First-principles data

With r²SCAN, we obtain for monoclinic (P21/c) ZrO2 with Y on 12.5% of the cation sites and compensating vacancies on 3.12% of the O sites, with the dopants clustered on neighbouring sites (unstrained Zr₂₈Y₄O₆₂ supercell) a shortest edge of the pseudocubic cell of 5.206 Å, a middle edge of the pseudocubic cell of 5.233 Å and a longest edge of the pseudocubic cell of 5.367 Å.
With scalar-relativistic r2SCAN, we obtain for the carbon–mercury neutral-atom pair in isolation (lowest-energy electronic state found) a highest occupied orbital energy (0.5 Å apart) of -5.06 eV, a highest occupied orbital energy (0.6 Å apart) of -5.55 eV, a highest occupied orbital energy (0.7 Å apart) of -5.23 eV, a highest occupied orbital energy (0.8 Å apart) of -5.17 eV, a highest occupied orbital energy (0.9 Å apart) of -5.19 eV and a highest occupied orbital energy (1 Å apart) of -5.27 eV.
Calculations on the reaction MoO(acac)2* → MoO(acac)* + acac* on Mo(321) (acac: acetylacetonate) with RPBE//rev-vdW-DF2 yield an activation barrier from the adsorbed reactant of 0.69 eV.
Calculations on an aluminum-for-hafnium substitution in ferroelectric orthorhombic hafnium oxide (minimum-energy configuration at every charge state) with DD-r2SCAN (remark: not checked against measurements) yield a relaxation volume (charge -1, Fermi level at the valence band top) of -2.4 Å³, a relaxation volume (charge -1, Fermi level at the conduction band bottom) of -4.2 Å³, a slope of the formation energy with tensile biaxial strain in the (001) plane (charge -1, Fermi level at the valence band top) of 54 meV/% and a slope of the formation energy with tensile strain under uniaxial stress along [100] (charge -1, Fermi level at the valence band top) of 3 meV/%.
Calculations on [Ru(C₅H₇O₂)(H₂O)₄]²⁺(aq) (octahedral, doublet, ligand bound by 2 carbonyl O; ligand, in any protonation state: acetylacetonate) with B3LYP-D4/C-PCM with no outer waters yield a bond length from Ru to the ligand's carbonyl O of 1.971 Å, a shortest bond length from Ru to water of 2.059 Å and a longest bond length from Ru to water of 2.103 Å.
With optB88-vdW//rev-vdW-DF2, we obtain for atomic F adsorbed on Si-terminated hexagonal MoSi2(10-11) (remark: the same calculation in rev-vdW-DF2 missed its lab check) an adsorption energy (negative if bound) of -5.12 eV and a formation energy (against HF(g) and H2(g)) of -1.32 eV.
With transition-state theory on optB88-vdW//r2SCAN+rVV10, we obtain for bis(2,4-dimethylpentadienyl)ruthenium adsorbed on Si(100)-(2×1), with one H on each dimer atom (1.18 nm² cell, gas at 10 Pa) (remark: not checked against measurements; crowded by its periodic images) a log10 of the equilibrium fractional coverage by the intact molecule, ignoring reactions (250 °C) of -6.6.
With HISS, we obtain for the vacancy-vacancy pair (V_{O}–V_{In}) in monoclinic IGZO (P2/m) (ordered-cation model, In site coordinated by 6 O at 2.19 Å on average and O site by 3 In and 1 Zn at 2.12 Å on average, total magnetization 1 μB (q = 0) and 0 μB (q = -1)) (remark: such values missed their lab check) a relaxation energy (charge 0, from the geometry of charge -1) of 1.27 eV, a Huang Rhys factor (charge 0, from the geometry of charge -1) of 39, an effective phonon energy (charge 0, along the 0/-1 configuration coordinate) of 28 meV, a relaxation energy (charge -1, from the geometry of charge 0) of 1.37 eV, a Huang Rhys factor (charge -1, from the geometry of charge 0) of 37 and an effective phonon energy (charge -1, along the 0/-1 configuration coordinate) of 33 meV.